DFT results

Crystal & Symmetry & Case & Theory & Remark & ⁹¹Zr isotropic hyperfine coupling constant [MHz] \\
\hline
HfZrO4 & Pc & La on Zr's site next to Y on Zr's site, polar orthorhombic phase, Hf and Zr in alternate (001) planes, charge -1, spin 1/2, about C1 symmetry, nucleus: Zr with 7 O at 2.05 to 2.21 Å, 3.11 Å from the atom with the most spin & hybrid DFT (HSE06) & this charge is never the stable one; the isotropic part is numerically unsure by about 3 MHz; the isotropic part lacks core polarization & 4.48 \\
monoclinic ZrO$_2$ & P2$_1$/c & substitutional C impurity at the O site adjacent to a substitutional F impurity at the O site, charge 0, spin 1/2, on the O site with 4 Zr at a mean 2.21 Å and the O site with 3 Zr at a mean 2.09 Å, about C1 symmetry, nucleus: Zr with 5 O at 2.03 to 2.30 Å, 1 C at 2.20 Å and 1 F at 2.35 Å, 2.2 Å from the atom with the most spin & DD-PBE0 on HSE06 geometries & this charge is never the stable one; the isotropic part is numerically unsure by about 3 MHz; the isotropic part lacks core polarization & -26.4 \\